Calculated properties

r2SCAN ΔSCF on r2SCAN+rVV10 geometries predicts that a surface Ta atom (bonded to H and 10 Ta, and to Si of the adsorbate; level with the adsorbate-free surface's top heavy atom) beside reacted SiH2Cl2 (split into SiH (on Ta), H (on Ta) and 2 × Cl (on Ta)) on clean Ta(110) (coverage = 0.81/nm2) (remark: its lab check passed, but had no case like this; other products may be lower) has a Ta 4f7/2 binding energy (referenced to the Fermi level, calibrated to one measured line) of 21.82 eV, a Ta 4f7/2 binding energy shift relative to the substrate peak of 0.25 eV, an initial-state contribution to the Ta 4f7/2 core-level shift relative to the substrate peak of 0.24 eV and a relaxation contribution to the Ta 4f7/2 chemical shift with respect to the substrate peak of 0.01 eV.
r2SCAN ΔSCF gives an O atom (of a hydroxyl; neighbours Ga at 2.04 Å (which has 6 O), In at 2.32 Å (5 O), In at 2.39 Å (6 O); H at 0.971 Å; 0.97 Å from the defect) at interstitial H (charge +1; as a hydroxyl; nearest metals Ga at 2.4 Å, In at 2.6 Å, Ga at 2.9 Å, In at 2.9 Å and In at 3.1 Å) in a-InGaO (In:Ga = 2:1) (remark: a learned potential made the glass; without the cell's charged background, about 0.2 eV higher per unit of positive charge) an O 1s core-level shift (CLS) from the mean O binding energy in the pristine film of 1.82 eV.
LAK on r2SCAN geometries predicts that an O atom (bonded to 2 In and 2 Zn; 2.81 Å from the defect) at an O vacancy with one H 2.4 Å away (charge -1; as H on metal; the missing O was bonded to 1 In, 1 Ga and 2 Zn; the metals nearest to the vacant site are Zn at 1.5 Å, Zn at 1.6 Å, In at 2.0 Å, Ga at 3.0 Å and Ga at 3.6 Å) in amorphous indium gallium zinc oxide with an atomic ratio of In:Ga:Zn = 1:1:2 (remark: such values missed their lab check; a learned potential made the glass; it may ionize in a larger cell; metals trap two of the electrons, and in HSE06 such forms are almost never as stable as charge +1; includes a lasting rearrangement of the glass) has a NQCC C_Q for ¹⁷O of 2.24 MHz.
HSE06 ΔSCF on r2SCAN+rVV10 geometries gives an O atom (in C11H20O2; bonded to H and C; donating an H bond to O) of reacted 2,2,6,6-tetramethyl-3,5-heptanedione (enol) (turned into C12H23O2 (with CH3 from the slab, on Si)) on amorphous SiO2 with 2.1 OSiMe3 and 2.1 OH per nm² (coverage 0.69 per nm²) (remark: not checked against measurements; one small patch, and a learned potential made the glass; the surface is metastable, as it has a lower form; other products may be lower) a core-level O 1s binding-energy shift (relative to O bonded to H and C in gaseous Hthd) of -0.90 eV.
r2SCAN on HSE06 geometries predicts that the Ca–N complex (Ca_Hf–N_O) in monoclinic HfO2 (#14) (charge +1, spin 1, on the O site with 3 Hf at a mean 2.08 Å, about C1 symmetry, nucleus: Hf with 7 O at 2.06 to 2.30 Å and 1 N at 2.93 Å, 2.93 Å from the atom with the most spin) has a N↑ − N↓ in the atom's Voronoi cell of 0.007 electrons.
HISS predicts that an O vacancy with added SH near the a-Al2O3/a-InGaZnO4 interface (at a depth of 0.2 Å in amorphous InGaZnO4 from interface 1) (remark: one site in one model; a metastable level in HSE06; the passivant doesn't stay bonded at the defect; an unsure charge correction; its depth differs with its charge; the same calculation in HSE06 missed its lab check) has a Fermi level above the amorphous InGaZnO4 VBM at which charge states +4 and +3 have equal formation energy of 1.82 eV.
r2SCAN+rVV10 gives the band of the bend of OH bonded to two Al and Ru (the 2nd highest in wavenumber of 3 such; one mode per cell) at the reacting site after the step O-H* + Ru(EtCp)2 → O-Ru(EtCp)* + EtCpH on hydroxylated α-Al2O3(0001) (15.3 bridging OH/nm²) (cell area 1.4 nm²) (remark: not checked against measurements; the product may have lower forms) an I_IR per cell (E ⊥ surface) of 26 km/mol.
r2SCAN+rVV10 gives a surface Mo atom (bonded to O and 10 Mo, and to 2 O of the adsorbate; 1.0 Å below the adsorbate-free surface's top heavy atom) beside reacted 2,2,6,6-tetramethyl-3,5-heptanedione (enol) (split into C11H19O2 (on Mo) and H (on O)) on 0.5 ML O(3-fold hollow)/Mo(110)-(2×1) (coverage = 0.55/nm2) (remark: other products may be lower) a length of the Mo–O bond of 2.11 Å, a minimum bond distance r_min(Mo–Mo) of 2.65 Å, a longest Mo–Mo bond length of 3.23 Å, a closest Mo–O contact distance to the adsorbate of 2.19 Å and a d_max(Mo–O_ads) of 2.22 Å.
LAK on r2SCAN geometries gives an O atom (bonded to 2 In and 1 Ga at 1.81 to 2.03 Å) in a-InGaO (In:Ga = 1:1) (pristine, quenched model 7) (remark: such values missed their lab check; a learned potential made the glass) a NQCC C_Q for ¹⁷O of 4.44 MHz.
LC-ωPBE-D3(BJ)/SMD//B3LYP-D4 gives H3PO4-induced splitting of SiH2(GeH3)-OH (SiGe model cluster) at its Si–O bond under aqueous conditions (3 additional explicit water molecules, 1 M etchant, direct pathway without adduct formation) (remark: this method missed its lab check) a Δ‡G at 25 °C (greatest increase from the reactants or any preceding local minimum) of 64.6 kJ mol⁻¹ and a common logarithm of the transition-state theory (TST) rate per bond per second in 1 molar etchant at 25 °C of 1.5.
r2SCAN ΔSCF gives an O atom (neighbours Ga at 1.80 Å (which has 4 O), Ga at 1.84 Å (3 O); 3.79 Å from the defect) at an O vacancy holding one H (charge -1; as H on metal; the missing O was bonded to 3 Ga; nearest metals Ga at 1.9 Å, Ga at 2.0 Å, Ga at 2.5 Å, Ga at 2.9 Å and Zn at 3.0 Å) in a-GaZnO (Ga:Zn = 5:1) (remark: not checked against measurements; a learned potential made the glass; metals trap two of the electrons; includes a lasting rearrangement of the glass; without the cell's charged background, about 0.2 eV higher per unit of positive charge) an O 1s core-level shift (CLS) from the mean O binding energy in the pristine film of -1.60 eV.
LAK on r2SCAN geometries gives an O atom (bonded to 1 In and 2 Ga at 1.85 to 2.27 Å) in amorphous In-Ga-Zn oxide (In:Ga:Zn = 2:3:1) (defect-free, quenched sample 3) (remark: such values missed their lab check; a learned potential made the glass) a NQCC C_Q for ¹⁷O of 5.18 MHz.
rev-vdW-DF2//r2SCAN+rVV10 predicts that the removal of one surface atom as AlCl3(g) on AlN(10-10) with OH singly capping each uppermost Al and H singly capping each uppermost N, at an adsorbed HCl loading of 6.5 per nm² (0.93 nm² surface cell) (remark: not checked against measurements; a rebuilt layer, which a real surface needn't reach; an upper bound; the starting surface has a lower form) has an E_rem, lowest value among the sites found, any ligands sourced from the surface of 3.36 eV.
ωB97M-V//ωB97X-D3(BJ) predicts that gaseous Cu(dmae)2 (name: bis(2-dimethylaminoethoxo)copper) has a proportion of Cu 3d character in the vertically ionised molecular orbital of 37 %, a proportion of O 2p character in the vertically ionised molecular orbital of 28 %, a proportion of N 2p character in the vertically ionised molecular orbital of 22 %, a proportion of H 1s character in the vertically ionised molecular orbital of 6 % and an RMS radius of the orbital vacated by vertical ionization of 1.9 Å.
r2SCAN+rVV10 predicts that a shorted capacitor of polar (Pca21) HfO2 (001) between Ti-ended TiN(111) electrodes (8 cation planes thick, rock-salt TiN strained to fit the film, abrupt single-domain model, polarization counted from cubic fluorite, with 1/2 O removed and 1/2 N added for each outermost cation at its top interface, polarized away from the top interface, at the interface that the polarization points away from) (remark: not checked against measurements) has an area-normalised count of contacts from film oxygen to electrode titanium of 11.5 per nm², a shortest O(film)–Ti(electrode) distance of 2.07 Å, an average contact length d_avg from oxygen in the film to titanium in the electrode of 2.13 Å, an area-normalised count of contacts from film nitrogen to electrode titanium of 11.5 per nm², a shortest N(film)–Ti(electrode) distance of 2.09 Å and an average contact length d_avg from nitrogen in the film to titanium in the electrode of 2.11 Å.
DFT-r2SCAN predicts that PtAl2 (#225) (cubic fluorite, constant equitriaxial tension of 2 GPa plus stretching along [100], other σ components relaxed, Δσ and Δε taken from the equitriaxial state) (remark: past the first instability in r2SCAN) has a σ_true (tension, ε = 40%) of 33.1 GPa, a σ_true (tension, ε = 42.5%) of 34.4 GPa, a σ_true (tension, ε = 45%) of 35.3 GPa, a σ_true (tension, ε = 47.5%) of 36.0 GPa, a σ_true (tension, ε = 50%) of 36.5 GPa and a σ_true (tension, ε = 52.5%) of 36.7 GPa.
r2SCAN+rVV10 predicts that the reaction AsH2C(CH3)3(g) → AsHC(CH3)3* + H* (dissociative adsorption; AsHC(CH3)3 goes to the In atom and H to the P atom) at two top atoms that face each other across a trough (bare In and bare P) on clean (110) InP (1.47 nm² supercell) has an outward dipole change Δμ per cell (TS − initial surface) of 0.38 e Å and a product-state change in the outward cell dipole, referenced to the surface before the step of 0.13 e Å.
CCSD(T) with measured sublimation enthalpies gives the reaction Rh(CH2CHCH2)(CO)2(g) + 8 H2O(g) → Rh(s) + 5 CO2(g) + 21/2 H2(g) a reaction enthalpy at 298 K of 2.02 eV.
LDA on r2SCAN+rVV10 geometries gives a free-standing (10-10) film of 6 cation layers cut from wurtzite (P63mc) GaN (2×1 cell, bare, doped with 1 Sc for Ga per 33 Å² cell, dopants in the outermost cation layer) (remark: not checked against measurements) a solution energy (taking up rock-salt ScN and giving off wurtzite GaN) of 0.790 eV per Sc and a doping-induced change in the vacuum level difference (dopant-side surface minus opposite surface) of -1.64 eV.
one-shot HSE06 on r2SCAN+rVV10 orbitals and geometries predicts that a free-standing (100) slab of polar orthorhombic (Pca21) HfO2 with 6 cation layers (polar axis: c, supercell: 1×2 (51 Å²), surfaces: bare, defects per supercell: 2 Lu_Hf + 1 V_O, dopant position: second cation layer) (remark: the same calculation in r2SCAN+rVV10 missed its lab check; the doped film is only metastable with the dopants in the middle; includes a rearrangement of a face with the dopants in the middle) has a Lu segregation energy relative to the film center, negative when favorable of -0.136 eV per Lu.
binary-encounter-Bethe (BEB) theory on G0W0 levels//ωB97X-D3(BJ) predicts that gaseous Hf(OMe)4(SMe2) (name: (dimethyl sulfide)tetramethoxohafnium) (remark: not checked against measurements) has a σ_ion (total, electron impact, 70 eV) of 35.1 Å², a σ_ion (total, electron impact, 100 eV) of 34.5 Å², a σ_ion (total, electron impact, 200 eV) of 27.7 Å², a σ_ion (total, electron impact, 500 eV) of 16.5 Å² and a σ_ion (total, electron impact, 1000 eV) of 10.0 Å².
DFT-r2SCAN gives a Zn atom (bonded to 4 O; 2.82 Å from the defect) at an O vacancy with one H 2.3 Å away (charge -1; as H on metal; the missing O was bonded to 1 In and 4 Zn; the metals nearest to the vacant site are Zn at 1.5 Å, Zn at 1.7 Å, Zn at 2.0 Å, Zn at 2.4 Å and In at 2.4 Å) in amorphous In-Zn oxide (In:Zn = 1:5) (remark: not checked against measurements; a learned potential made the glass; it may ionize in a larger cell; metals trap two of the electrons, and in HSE06 such forms are almost never as stable as charge +1; without the cell's charged background, about 0.2 eV higher per unit of positive charge; with the core hole its sign may differ) a Zn 1s binding energy shift without final-state effects, relative to the Zn average in the defect-free film of -0.12 eV and an initial-state Zn 1s core-level binding energy shift relative to the same atom in the defect-free structure of -0.14 eV.
HSE06-D3(BJ)//r2SCAN+rVV10 with a ωB97M-V cluster correction predicts that the etch step (*Ge)GeI3 → *GeI + GeI2(g) (GeI2 leaving; once the site has reacted with 2 HI) on Ge(100)-(2×1):H with one H per dimer atom (1.28 nm² surface cell) (remark: r2SCAN+rVV10 missed its lab check on barriers; may include the relief of strain in an etched pit) has an activation energy of the reverse reaction starting from the adsorbed products of 0.36 eV.
DFT-HSE06 gives interstitial Co (Co_i) diffusion in GaP (path: the lowest for long-range travel, charge +1) (remark: a rival form or path lies close; not checked against measurements) a lowest principal value of the elastic dipole difference, saddle point minus orientation-averaged ground state (positive = expansive) of 1.5 eV, an intermediate principal component of the activation elastic dipole, saddle point minus orientation-averaged ground state (positive if it expands the crystal) of 2.7 eV and a max. principal value of the migration dipole tensor, transition state minus orientational average of the ground state (> 0 for expansion) of 4.1 eV.